When BaSrIn2 [Pmm2] is calculated with r2SCAN meta-GGA, the CIE L* is 80, the CIELAB a* (+ red, − green) is -2, the CIELAB b* is -3 and the CIE 1976 a,b chroma is 4. When Cu4MnCl6F [F-43m] is calculated with r2SCAN+U, the CIE L* is 35, the CIELAB a* (+ red, − green) is -1, the CIELAB b* is -3 and the CIE 1976 a,b chroma is 3. We ran r2SCAN meta-GGA on InCu3Y4 [R-3m] and found that its CIE L* is 71, its CIELAB a* (+ red, − green) is 4, its CIELAB b* is 2 and its CIE 1976 a,b chroma is 4. When ZnPd8Ti2 [C2/m] is calculated with r2SCAN meta-GGA, the CIE L* is 81, the CIELAB a* (+ red, − green) is 1, the CIELAB b* is -2 and the CIE 1976 a,b chroma is 2. We ran r2SCAN meta-GGA on Zn2IrLa8 [C2/m] and found that its CIE L* is 84, its CIELAB a* (+ red, − green) is -1, its CIELAB b* is 4 and its CIE 1976 a,b chroma is 4. When Zn3Ag2Pd [P4/mmm] is calculated with r2SCAN meta-GGA, the CIE L* is 92, the CIELAB a* (+ red, − green) is -2, the CIELAB b* is 33 and the CIE 1976 a,b chroma is 33. We ran r2SCAN meta-GGA on Zn2Sc2Ge3 [C2/m] and found that its CIE L* is 76, its CIELAB a* (+ red, − green) is 2, its CIELAB b* is 0.00 and its CIE 1976 a,b chroma is 2. We ran r2SCAN meta-GGA on Ga3AuLa2 [Fmmm] and found that its CIE L* is 73, its CIELAB a* (+ red, − green) is -2, its CIELAB b* is 1 and its CIE 1976 a,b chroma is 2. We ran r2SCAN meta-GGA on pyrite-type copper diselenide and found that its CIE L* is 64, its CIELAB a* (+ red, − green) is -7, its CIELAB b* is -9 and its CIE 1976 a,b chroma is 12. When SrCa2MgNi [P4/mmm] is calculated with r2SCAN meta-GGA, the CIE L* is 80, the CIELAB a* (+ red, − green) is 2, the CIELAB b* is 2 and the CIE 1976 a,b chroma is 2. When Sc2CoSn2 [I41/amd] is calculated with r2SCAN meta-GGA, the CIE L* is 76, the CIELAB a* (+ red, − green) is 0.00, the CIELAB b* is 0.00 and the CIE 1976 a,b chroma is 0.00. When Al2MgY2 [Cmmm] is calculated with r2SCAN meta-GGA, the CIE L* is 80, the CIELAB a* (+ red, − green) is 3, the CIELAB b* is 10 and the CIE 1976 a,b chroma is 10. When silver orthoborate (Ag3BO3) [P6_3/mmc] is calculated with r2SCAN+rVV10, the CIE L* is 48, the CIELAB a* (+ red, − green) is 0.00, the CIELAB b* is -6 and the CIE 1976 a,b chroma is 6. We ran r2SCAN meta-GGA on In2Ag4MgBa [R-3m] and found that its CIE L* is 81, its CIELAB a* (+ red, − green) is 7, its CIELAB b* is 1 and its CIE 1976 a,b chroma is 7. When Au2AgHf [Fm-3m] is calculated with r2SCAN meta-GGA, the CIE L* is 74, the CIELAB a* (+ red, − green) is 15, the CIELAB b* is 7 and the CIE 1976 a,b chroma is 17. We ran r2SCAN meta-GGA on AlCu3 [P4/mmm] and found that its CIE L* is 74, its CIELAB a* (+ red, − green) is 31, its CIELAB b* is -3 and its CIE 1976 a,b chroma is 31. When GaAu3La2 [Pmm2] is calculated with r2SCAN meta-GGA, the CIE L* is 78, the CIELAB a* (+ red, − green) is 0.00, the CIELAB b* is 9 and the CIE 1976 a,b chroma is 9. We ran r2SCAN+rVV10 on YTe2 [P4/nmm] and found that its CIE L* is 59, its CIELAB a* (+ red, − green) is 7, its CIELAB b* is -13 and its CIE 1976 a,b chroma is 15. When TiCrN2 [R-3m] is calculated with r2SCAN meta-GGA, the CIE L* is 63, the CIELAB a* (+ red, − green) is 9, the CIELAB b* is -2 and the CIE 1976 a,b chroma is 9. We ran r2SCAN meta-GGA on InZn2SrGe [I4mm] and found that its CIE L* is 78, its CIELAB a* (+ red, − green) is -1, its CIELAB b* is -6 and its CIE 1976 a,b chroma is 6. When MnCr4V3 [P4/mmm] is calculated with r2SCAN meta-GGA, the CIE L* is 79, the CIELAB a* (+ red, − green) is 0.00, the CIELAB b* is -1 and the CIE 1976 a,b chroma is 1. When ScCo2NiC [P4/mmm] is calculated with r2SCAN meta-GGA, the CIE L* is 73, the CIELAB a* (+ red, − green) is 0.00, the CIELAB b* is 1 and the CIE 1976 a,b chroma is 1. We ran r2SCAN meta-GGA on PtCo2 [I4/mmm] and found that its CIE L* is 86, its CIELAB a* (+ red, − green) is -1, its CIELAB b* is 1 and its CIE 1976 a,b chroma is 1. When Ga4Ag2Mg [Imm2] is calculated with r2SCAN meta-GGA, the CIE L* is 92, the CIELAB a* (+ red, − green) is -1, the CIELAB b* is 2 and the CIE 1976 a,b chroma is 2. We ran r2SCAN meta-GGA on SnMn3 [Fm-3m] and found that its CIE L* is 72, its CIELAB a* (+ red, − green) is -1, its CIELAB b* is 2 and its CIE 1976 a,b chroma is 2. When Ta2WFe [Fm-3m] is calculated with r2SCAN meta-GGA, the CIE L* is 84, the CIELAB a* (+ red, − green) is -2, the CIELAB b* is 5 and the CIE 1976 a,b chroma is 5. We ran r2SCAN meta-GGA on ZnPd3B [Cc] and found that its CIE L* is 75, its CIELAB a* (+ red, − green) is 1, its CIELAB b* is 2 and its CIE 1976 a,b chroma is 2. When AlRhCa [Pnma] is calculated with r2SCAN meta-GGA, the CIE L* is 82, the CIELAB a* (+ red, − green) is -1, the CIELAB b* is 1 and the CIE 1976 a,b chroma is 2. When Sc4RhPt2Zn [R-3m] is calculated with r2SCAN meta-GGA, the CIE L* is 70, the CIELAB a* (+ red, − green) is 6, the CIELAB b* is 17 and the CIE 1976 a,b chroma is 18. We ran r2SCAN meta-GGA on TaRh6Sn [P4/mmm] and found that its CIE L* is 83, its CIELAB a* (+ red, − green) is -3, its CIELAB b* is -1 and its CIE 1976 a,b chroma is 3. We ran r2SCAN meta-GGA on Cu6SrSb4 [P-6] and found that its CIE L* is 79, its CIELAB a* (+ red, − green) is 1, its CIELAB b* is 4 and its CIE 1976 a,b chroma is 4. We ran r2SCAN meta-GGA on SrLaY2S4 [P2/m] and found that its CIE L* is 70, its CIELAB a* (+ red, − green) is 2, its CIELAB b* is 51 and its CIE 1976 a,b chroma is 51.